DFT results

r2SCAN meta-GGA gives Cu10SnGe (C2/m) (at 6 GPa) a calculated VBM–CBM gap of 0.0 eV.
HISS gives α′-Ag3In (Pm-3m) (+3.38% shear strain between [001] and [110]) a calculated VBM–CBM gap of 0.0 eV.
r2SCAN meta-GGA gives LuScCu2O2Te2 (P4mm) (on the lattice of LuScCu2O2Se2) a calculated VBM–CBM gap of 1.1 eV.
HSE06+D3(BJ) predicts that GeS2 (P42/nmc) has a calculated VBM–CBM gap of 2.4 eV. Experiment gives GeS2 (phase not stated) a band gap of 3.4 eV.
DFT-LDA gives bixbyite In2O3 (-1.5% biaxial strain in the (111) plane) a calculated VBM–CBM gap of 1.0 eV. Experimentally, unstrained In2O3 (cubic, Ia-3) has a band gap of 2.8 eV (direct).
HSE06 hybrid DFT gives AuRhO2 (P63/mmc) a calculated VBM–CBM gap of 1.7 eV.
LAK predicts that TiAs (P63/mmc) (at 5 GPa) has a calculated VBM–CBM gap of 0.0 eV.
PBEsol+DMFT predicts that Hf2Ti2O (P4/mmm) (on the lattice of Hf2Zr2O) has a calculated VBM–CBM gap of 0.0 eV.
HSE06 hybrid DFT gives HfAuIn (F-43m) (+1% biaxial strain in the (001) plane) a calculated VBM–CBM gap of 0.5 eV.
HISS gives Cu2HgGeTeSSe2 (P1) (remark: doubtful) a calculated VBM–CBM gap of 1.1 eV.
WC predicts that YZnPO (P4/nmm) has a calculated VBM–CBM gap of 1.2 eV.
PBEsol+SOC predicts that AuAg3 (I4/mmm) has a calculated VBM–CBM gap of 0.0 eV.
DFT (PBEsol) gives TaNbCN (P-3m1) a calculated VBM–CBM gap of 0.0 eV.
HSE06 hybrid DFT gives HfAuGa (F-43m) (+1% biaxial strain in the (001) plane) a calculated VBM–CBM gap of 0.8 eV.
rMS-RPBEl predicts that SrAuCuGe2 (I-4m2) has a calculated VBM–CBM gap of 0.0 eV.
HSE06 hybrid DFT gives NbMo3CN (Imm2) a calculated VBM–CBM gap of 0.0 eV.